Task: estimate the binary-encounter-Bethe (BEB) theory on G0W0 levels//ωB97X-D3(BJ) result for gaseous WCl3Br2 (name: dibromotrichlorotungsten) (remark: not checked against measurements).
Answer: ionization rate constant K$_{iz}$ for Maxwellian electrons at T$_{e}$ = 2 eV 6.4e-16 m³/s, ionization rate constant K$_{iz}$ for Maxwellian electrons at T$_{e}$ = 3 eV 5.5e-15 m³/s, ionization rate constant K$_{iz}$ for Maxwellian electrons at T$_{e}$ = 5 eV 3.6e-14 m³/s and ionization rate constant K$_{iz}$ for Maxwellian electrons at T$_{e}$ = 10 eV 1.8e-13 m³/s

Task: estimate the binary-encounter-Bethe (BEB) theory on Hartree-Fock orbitals with an ωB97M-V threshold result for gaseous Hf(EtCp) (name: (ethylcyclopentadienyl)hafnium) (remark: not checked against measurements; its ionization threshold is unsure).
Answer: ionization rate constant K$_{iz}$ for Maxwellian electrons at T$_{e}$ = 2 eV 4.3e-15 m³/s and ionization rate constant K$_{iz}$ for Maxwellian electrons at T$_{e}$ = 3 eV 1.7e-14 m³/s

Task: estimate the binary-encounter-Bethe (BEB) theory on G0W0 levels//ωB97X-D3(BJ) result for gaseous Zr(NEt2)2 (name: bis(diethylamido)zirconium) (remark: not checked against measurements; a ground state's spin is unsure; spin-contaminated).
Answer: ionization rate constant K$_{iz}$ for Maxwellian electrons at T$_{e}$ = 2 eV 4.6e-15 m³/s, ionization rate constant K$_{iz}$ for Maxwellian electrons at T$_{e}$ = 3 eV 1.9e-14 m³/s, ionization rate constant K$_{iz}$ for Maxwellian electrons at T$_{e}$ = 5 eV 7.6e-14 m³/s and ionization rate constant K$_{iz}$ for Maxwellian electrons at T$_{e}$ = 10 eV 3e-13 m³/s

Task: estimate the binary-encounter-Bethe (BEB) theory on G0W0 levels//ωB97X-D3(BJ) result for gaseous RuCl3(NH2) (name: amidotrichlororuthenium) (remark: not checked against measurements).
Answer: ionization rate constant K$_{iz}$ for Maxwellian electrons at T$_{e}$ = 2 eV 5.2e-16 m³/s, ionization rate constant K$_{iz}$ for Maxwellian electrons at T$_{e}$ = 3 eV 4.3e-15 m³/s, ionization rate constant K$_{iz}$ for Maxwellian electrons at T$_{e}$ = 5 eV 2.8e-14 m³/s and ionization rate constant K$_{iz}$ for Maxwellian electrons at T$_{e}$ = 10 eV 1.4e-13 m³/s

Task: estimate the binary-encounter-Bethe (BEB) theory on G0W0 levels//ωB97X-D3(BJ) result for gaseous IrH(CO)3 (name: tricarbonylhydridoiridium) (remark: not checked against measurements).
Answer: ionization rate constant K$_{iz}$ for Maxwellian electrons at T$_{e}$ = 2 eV 6.1e-16 m³/s, ionization rate constant K$_{iz}$ for Maxwellian electrons at T$_{e}$ = 3 eV 4e-15 m³/s, ionization rate constant K$_{iz}$ for Maxwellian electrons at T$_{e}$ = 5 eV 2.3e-14 m³/s and ionization rate constant K$_{iz}$ for Maxwellian electrons at T$_{e}$ = 10 eV 1.1e-13 m³/s

Q: What does binary-encounter-Bethe (BEB) theory on G0W0 levels//ωB97X-D3(BJ) give for gaseous MoMe5 (name: pentamethylmolybdenum) (remark: not checked against measurements)?
A: The ionization rate constant K$_{iz}$ for Maxwellian electrons at T$_{e}$ = 2 eV is 9.6e-16 m³/s, the ionization rate constant K$_{iz}$ for Maxwellian electrons at T$_{e}$ = 3 eV is 6.6e-15 m³/s, the ionization rate constant K$_{iz}$ for Maxwellian electrons at T$_{e}$ = 5 eV is 3.9e-14 m³/s and the ionization rate constant K$_{iz}$ for Maxwellian electrons at T$_{e}$ = 10 eV is 1.8e-13 m³/s.

Q: What does binary-encounter-Bethe (BEB) theory on G0W0 levels//ωB97X-D3(BJ) give for gaseous MgMeCl (name: chloro(methyl)magnesium) (remark: not checked against measurements)?
A: The ionization rate constant K$_{iz}$ for Maxwellian electrons at T$_{e}$ = 2 eV is 2.9e-16 m³/s, the ionization rate constant K$_{iz}$ for Maxwellian electrons at T$_{e}$ = 3 eV is 2.5e-15 m³/s, the ionization rate constant K$_{iz}$ for Maxwellian electrons at T$_{e}$ = 5 eV is 1.6e-14 m³/s and the ionization rate constant K$_{iz}$ for Maxwellian electrons at T$_{e}$ = 10 eV is 7.8e-14 m³/s.

Q: What does binary-encounter-Bethe (BEB) theory on G0W0 levels//ωB97X-D3(BJ) give for gaseous Rh(allyl)(CO) (name: (allyl)(carbonyl)rhodium) (remark: not checked against measurements)?
A: The ionization rate constant K$_{iz}$ for Maxwellian electrons at T$_{e}$ = 2 eV is 1.2e-15 m³/s, the ionization rate constant K$_{iz}$ for Maxwellian electrons at T$_{e}$ = 3 eV is 6.9e-15 m³/s, the ionization rate constant K$_{iz}$ for Maxwellian electrons at T$_{e}$ = 5 eV is 3.4e-14 m³/s and the ionization rate constant K$_{iz}$ for Maxwellian electrons at T$_{e}$ = 10 eV is 1.5e-13 m³/s.

Task: estimate the binary-encounter-Bethe (BEB) theory on Hartree-Fock orbitals with an ωB97M-V threshold result for gaseous SnF4(NCMe) (name: (acetonitrile)tetrafluorotin) (remark: not checked against measurements; its ionization threshold is unsure).
Answer: ionization rate constant K$_{iz}$ for Maxwellian electrons at T$_{e}$ = 2 eV 3.9e-17 m³/s

Q: What does binary-encounter-Bethe (BEB) theory on G0W0 levels//ωB97X-D3(BJ) give for gaseous Ir(EtCp)(CO)2 (name: dicarbonyl(ethylcyclopentadienyl)iridium) (remark: not checked against measurements)?
A: The ionization rate constant K$_{iz}$ for Maxwellian electrons at T$_{e}$ = 2 eV is 1.3e-15 m³/s, the ionization rate constant K$_{iz}$ for Maxwellian electrons at T$_{e}$ = 3 eV is 8.2e-15 m³/s, the ionization rate constant K$_{iz}$ for Maxwellian electrons at T$_{e}$ = 5 eV is 4.5e-14 m³/s and the ionization rate constant K$_{iz}$ for Maxwellian electrons at T$_{e}$ = 10 eV is 2.2e-13 m³/s.

Q: What does binary-encounter-Bethe (BEB) theory on G0W0 levels//ωB97X-D3(BJ) give for gaseous RuF2Cl (name: chlorodifluororuthenium) (remark: not checked against measurements)?
A: The ionization rate constant K$_{iz}$ for Maxwellian electrons at T$_{e}$ = 2 eV is 1.6e-16 m³/s, the ionization rate constant K$_{iz}$ for Maxwellian electrons at T$_{e}$ = 3 eV is 1.5e-15 m³/s, the ionization rate constant K$_{iz}$ for Maxwellian electrons at T$_{e}$ = 5 eV is 1.1e-14 m³/s and the ionization rate constant K$_{iz}$ for Maxwellian electrons at T$_{e}$ = 10 eV is 6.5e-14 m³/s.

Task: estimate the binary-encounter-Bethe (BEB) theory on G0W0 levels//ωB97X-D3(BJ) result for gaseous BF2(OH2) (name: aquadifluoroboron) (remark: not checked against measurements).
Answer: ionization rate constant K$_{iz}$ for Maxwellian electrons at T$_{e}$ = 2 eV 1.7e-16 m³/s, ionization rate constant K$_{iz}$ for Maxwellian electrons at T$_{e}$ = 3 eV 1.1e-15 m³/s, ionization rate constant K$_{iz}$ for Maxwellian electrons at T$_{e}$ = 5 eV 6.3e-15 m³/s and ionization rate constant K$_{iz}$ for Maxwellian electrons at T$_{e}$ = 10 eV 3.5e-14 m³/s

Q: What does binary-encounter-Bethe (BEB) theory on G0W0 levels//ωB97X-D3(BJ) give for gaseous BEtCl2 (name: dichloro(ethyl)borane) (remark: not checked against measurements)?
A: The ionization rate constant K$_{iz}$ for Maxwellian electrons at T$_{e}$ = 2 eV is 2e-16 m³/s, the ionization rate constant K$_{iz}$ for Maxwellian electrons at T$_{e}$ = 3 eV is 2.1e-15 m³/s, the ionization rate constant K$_{iz}$ for Maxwellian electrons at T$_{e}$ = 5 eV is 1.7e-14 m³/s and the ionization rate constant K$_{iz}$ for Maxwellian electrons at T$_{e}$ = 10 eV is 9.5e-14 m³/s.

Task: estimate the binary-encounter-Bethe (BEB) theory on G0W0 levels//ωB97X-D3(BJ) result for gaseous PtBr2 (name: platinum dibromide) (remark: not checked against measurements).
Answer: ionization rate constant K$_{iz}$ for Maxwellian electrons at T$_{e}$ = 2 eV 4.6e-16 m³/s, ionization rate constant K$_{iz}$ for Maxwellian electrons at T$_{e}$ = 3 eV 3.8e-15 m³/s, ionization rate constant K$_{iz}$ for Maxwellian electrons at T$_{e}$ = 5 eV 2.4e-14 m³/s and ionization rate constant K$_{iz}$ for Maxwellian electrons at T$_{e}$ = 10 eV 1.2e-13 m³/s

Q: What does binary-encounter-Bethe (BEB) theory on G0W0 levels//ωB97X-D3(BJ) give for gaseous CoF(OH) (name: fluoro(hydroxo)cobalt) (remark: not checked against measurements)?
A: The ionization rate constant K$_{iz}$ for Maxwellian electrons at T$_{e}$ = 2 eV is 7.3e-17 m³/s, the ionization rate constant K$_{iz}$ for Maxwellian electrons at T$_{e}$ = 3 eV is 7.6e-16 m³/s, the ionization rate constant K$_{iz}$ for Maxwellian electrons at T$_{e}$ = 5 eV is 6e-15 m³/s and the ionization rate constant K$_{iz}$ for Maxwellian electrons at T$_{e}$ = 10 eV is 3.6e-14 m³/s.

Q: What does binary-encounter-Bethe (BEB) theory on G0W0 levels//ωB97X-D3(BJ) give for gaseous La(NMe2)2(OH) (name: bis(dimethylamido)(hydroxo)lanthanum) (remark: not checked against measurements)?
A: The ionization rate constant K$_{iz}$ for Maxwellian electrons at T$_{e}$ = 2 eV is 1.5e-15 m³/s, the ionization rate constant K$_{iz}$ for Maxwellian electrons at T$_{e}$ = 3 eV is 8.6e-15 m³/s, the ionization rate constant K$_{iz}$ for Maxwellian electrons at T$_{e}$ = 5 eV is 4.5e-14 m³/s and the ionization rate constant K$_{iz}$ for Maxwellian electrons at T$_{e}$ = 10 eV is 2e-13 m³/s.